## monoclinic strontium scandium zirconium oxide (Sr₂ScZrO₆) in P2₁/c, (010) surface, 5.8 Å film
HSE06 results
computed band gap: 0.00 eV

## FeCo5Pd in R3m, (11-20) surface, 3.8 Å film
PBEsol results
magnetic moment per atom: 1.76 μ_B/atom

## triclinic cupric tungstate, Nb incorporated on the W sublattice (Nb_W), 1 in 4
HSE06 results
remark: not the ground state; doubtful: it includes the strain energy of another functional's geometry
substitution energy E_sub: 0.24 eV

## monoclinic Hf₃S₂Se₂Te₂ in C2, sheet, 2 layers
r2SCAN+D3(BJ) results
electron effective mass m*: 0.38 mₑ

## ScHf2Al9 in P4/mmm, neutral B interstitial, 24-atom cell, from the pure elements
r2SCAN+SOC results
remark: doubtful: it includes the strain energy of another functional's geometry
ΔE_f: 1.38 eV

## Hf₃S₂SeTe₃, neutral Se-on-Te antisite (Se_Te) in a sheet, 36-atom cell
r²SCAN results
height difference Δz between the highest and lowest atoms: 3.356 angstrom
average outward displacement of the defect's nearest neighbors: -0.018 angstrom
largest atomic shift in the host crystal: 0.048 angstrom

## trigonal trisodium bismuthide in P-3c1, Si incorporated on the Bi sublattice (Si_Bi), 1 in 6
r2SCAN+D3(BJ)-ATM results
net μ_spin per cell: 1 μ_B

## (100)-oriented tetragonal intermetallic Mg₄LaIr₂ surface in P4₂/mnm, 8.4 Å film
PET-MAD-S 1.6 (machine-learned potential) results
surface energy per unit area: 1.40 J/m²

## tetragonal Al₄Mn₄Si₃Ge in I4mm
PBEsol results
formation enthalpy: -0.33 eV/atom

## rhombohedral Sn₃TeSe₈ in R-3m, sheet, 2 layers
sX-LDA results
computed band gap: 0.41 eV

## Cd2HgSe3 in I-4m2, As substituting for Se (next to 4 Cd), 1 in 15
r²SCAN results
computed widest band gap in the vicinity of the Fermi level: 0.298 eV
computed highest occupied to lowest unoccupied eigenvalue gap: 0.000 eV

## δ-Al₃Pd₂, Ta incorporated on the Al sublattice (Ta_Al) (6-fold site), 1 in 27
HSE06 results
average DOS within approximately ±0.4 eV of the Fermi level: 0.208 states/eV per atom

## hexagonal copper gold oxide (CuAuO₂) in P6₃/mmc, (10-10) surface, 10.3 Å film
r²SCAN results
mean nearest-neighbor separation: 1.932 angstrom
height difference between the highest and lowest nuclei in the film: 9.660 angstrom
smallest interatomic separation: 1.901 angstrom

## 2H-ScCuO2 in P63/mmc, Mo substituting for Sc, 1 in 8
PBEsol results
net μ_spin per cell: 3 μ_B
maximum site-projected spin moment: 1.765 μ_B

## hexagonal intermetallic MoFeGa in P-62m, Ti incorporated on the Mo sublattice (Ti_Mo), 1 in 9
LDA results
remark: doubtful: the average over energy may be far from the value at the Fermi level itself, and can even change the other way
average DOS within approximately ±0.4 eV of the Fermi level: 0.541 states/eV per atom

## intermetallic ZrTa₈Nb₂, (001) film, about 7 Å thick (on the ordered crystal's own axes), with V for the outermost Ta
PBEsol results
average DOS within approximately ±0.2 eV of the Fermi level: 1.345 states/eV per atom

## V2Ir9Cu in P4/mmm, neutral V-on-Cu antisite, 48-atom cell, from the pure elements
PBEsol results
ΔE_f: -2.55 eV

## orthorhombic lithium iron orthosilicate in Pmn2₁, Cu incorporated on the Fe sublattice (Cu_Fe), 1 in 4
r2SCAN0 results
remark: doubtful
computed widest band gap in the vicinity of the Fermi level: 1.641 eV

## NbRuAu in Cmcm, (100) surface, 7.6 Å film
r²SCAN results
average DOS within approximately ±0.2 eV of the Fermi level: 0.861 states/eV per atom

## cubic PbNiK₂N₆O₁₂ in Fm-3, neutral N vacancy (V_N), 44-atom cell
PBEsol+DMFT results
largest lasting magnetic moment of any d shell in the paramagnetic regime: 1.645 μ_B
largest instantaneous d-shell magnetic moment: 1.766 μ_B

## Pd3In in P63/mmc, (0001) surface, 11.3 Å film
MS-PBEl results
remark: doubtful: it includes the strain energy of another functional's geometry
surface energy per unit area: 1.24 J/m²

## monoclinic hafnium titanium aluminum carbide (Hf₄Ti₂Al₃C₃) in C2/c, B incorporated on the C sublattice (B_C) (site 2 of 2), 1 in 6
r²SCAN results
substitution energy E_sub: 1.45 eV

## (10-10)-oriented trigonal intermetallic Y₂Pt₄InAl surface in P-3m1, 3.8 Å film
r2SCAN+SOC results
remark: doubtful: it includes the strain energy of another functional's geometry
surface energy per unit area: 1.86 J/m²

## rhombohedral intermetallic TiTaNb₂Co₁₂ in R3m
r²SCAN results
average DOS within approximately ±0.4 eV of the Fermi level: 0.883 states/eV per atom